| Formula | Space group | System | Method | Remark | Result |
|---|---|---|---|---|---|
| bixbyite indium oxide | - | N_O–Al_In complex, charge 0, spin 1/2, on the In site with 6 O at a mean 2.18 Å, about C1 symmetry, nucleus: In with 5 O at 2.14 to 2.29 Å and 1 N at 2.22 Å, 2.22 Å from the atom with the most spin | DD-PBE0 on HSE06 geometries | - | quadrupole coupling eQVzz/h of ¹¹⁵In 105 MHz; net spin on the atom (in its Voronoi cell) -0.005 electrons |
| m-hafnium oxide | - | Li_i–In_Hf complex, charge -1, spin 1/2, about C1 symmetry, nucleus: In with 7 O at 2.14 to 2.42 Å and 1 Li at 2.42 Å, part of the defect, 4.95 Å from the atom with the most spin | hybrid DFT (HSE06) | this charge is never the stable one | quadrupole coupling eQVzz/h of ¹¹⁵In 87.9 MHz; field-gradient asymmetry η 0.82; net spin on the atom (in its Voronoi cell) 0.000 electrons |
| monoclinic InGaZnO4 (IGZO) | #10 | point defect W_Ga, Ga and Zn ordered in rows, charge +1, spin 1, about Cs symmetry, nucleus: In with 6 O at 2.15 to 2.26 Å, 3.7 Å from the atom with the most spin | PBEsol on HSE06 geometries | - | quadrupole coupling eQVzz/h of ¹¹⁵In 202 MHz; net spin on the atom (in its Voronoi cell) 0.006 electrons |
| α-gallium nitride | - | In_Ga–Cd_Ga complex, charge +1, spin 1, about C1 symmetry, nucleus: In with 4 N at 2.10 to 2.12 Å, part of the defect, 5.15 Å from the atom with the most spin | DD-PBE0 on HSE06 geometries | - | quadrupole coupling eQVzz/h of ¹¹⁵In 91.8 MHz; net spin on the atom (in its Voronoi cell) -0.001 electrons |
| rutile tin dioxide | - | In_Sn–Al_Sn complex, charge -1, spin 1/2, about Cs symmetry, nucleus: In with 6 O at 2.11 to 2.31 Å, part of the defect, 2.31 Å from the atom with the most spin | DD-PBE0 on HSE06 geometries | - | quadrupole coupling eQVzz/h of ¹¹⁵In 168 MHz; net spin on the atom (in its Voronoi cell) -0.004 electrons |
| monoclinic ZrO2 | P21/c | In on Zr's site, charge 0, spin 1/2, about C1 symmetry, nucleus: In with 6 O at 2.10 to 2.36 Å, part of the defect, 2.5 Å from the atom with the most spin | hybrid DFT (HSE06) | a lower, rearranged state exists | quadrupole coupling eQVzz/h of ¹¹⁵In 162 MHz; field-gradient asymmetry η 0.23; net spin on the atom (in its Voronoi cell) 0.001 electrons; net s spin on the atom (in its PAW sphere) -0.005 electrons; net p spin on the atom (in its PAW sphere) -0.003 electrons; net d spin on the atom (in its PAW sphere) 0.006 electrons |